Computed values

a-InGaZnO4 (cooling rate 3 K/ps), In atom (bonded to 5 O; 3.86 Å from the defect) at an O vacancy holding two H (charge 0; as two H on metals; the missing O was bonded to 3 Ga; nearest metals Ga at 1.6 Å, Ga at 2.1 Å, Ga at 2.8 Å, Ga at 2.9 Å and Zn at 3.3 Å) | r²SCAN (remark: such values missed their lab check, which had only other elements; a learned potential made the glass; includes a lasting rearrangement of the glass) | indium-115 quadrupolar coupling C_Q -281 MHz | EFG asymmetry parameter η 0.31